crystal  symmetry  case  method  result
Mo2Pt3 intermetallic  P-3m1  -  SCAN  density of states within about 0.2 eV of the Fermi level 1.108 states/eV per atom
Zr4NbN5 (zirconium niobium nitride)  I4/mmm  -  LDA  computed band gap 0.00 eV
Al3PAsSb  P3m1  -  PBE  bulk modulus 63 GPa
Sr2HfTiO6 (strontium hafnium titanium oxide)  P4/mmm  under uniaxial strain of +2.4% in the [001] direction, other dimensions fixed  PBEsol  energy relative to the unstrained cell 7.218 meV/atom; uniaxial stress, positive in tension 7.581 GPa